Calculations on Cs₂AgI₂Cl₄ (No. 139) with r²SCAN+rVV10 yield a density of 4.26 g/cm³, an energy above competing phases of 74 meV/atom and a cohesive energy of 2.67 eV/atom.

Calculations on HoZnPO (No. 166) with PBE yield an energy of formation of -1.89 eV/atom.

With r2SCAN, we obtain for Mo₂CrB₂ (No. 127) a shear modulus of 201 GPa and a Young's modulus of 489 GPa.

With r2SCAN, we obtain for Cd5Zn3Se4S4 (P-4) a shear modulus of 21 GPa and a Young's modulus of 56 GPa.

Calculations on Rb₈EuTe₅ (No. 82) with PBE yield a net moment of 0.50 μB/atom.

With r²SCAN+D4, we obtain for S8O (P21) a lattice energy of 105.9 kJ/mol.

With r2SCAN, we obtain for Lu₄W₃Mo₃O₂₄ (No. 1) a volume of 13.0 Å³/atom.

With r2SCAN, we obtain for NiTaS2 (Pnma) (no spin) an energy of formation of -0.88 eV/atom.

With r2SCAN, we obtain for MnNiAs (No. 62) a net moment of 1.36 μB/atom.

With PBE, we obtain for ThCo₂Ge₂ (No. 139) a largest atomic moment of 0.69 μB, a magnetisation of 0.18 T, a size of the spin polarisation at Fermi level of 21 % and a lead of parallel spins over the best other order of 9 meV per magnetic atom.

With r²SCAN+rVV10, we obtain for LiVO₃ (No. 64) a net moment of 0.00 μB/atom.

With PBEsol, we obtain for Ra₂BaUO₆ (No. 1) a net moment of 0.00 μB/atom.

Calculations on NbTeSCl2 (Cm) with r2SCAN yield a net moment of 0.00 μB/atom.

With r²SCAN+rVV10, we obtain for Ba2Ca2P2O (I4/mmm) a calculated band gap of 0.76 eV.

Calculations on EuTe (No. 194) with r²SCAN+U, with Eu²⁺ and U = 5 eV yield a position of the lowest empty 4f level by r2SCAN+U of 9.3 eV and a position of the highest filled 4f level by r2SCAN+U of -1.1 eV.

With r²SCAN+U, we obtain for La2CuFeO6 (P21/c) a volume of 11.8 Å³/atom.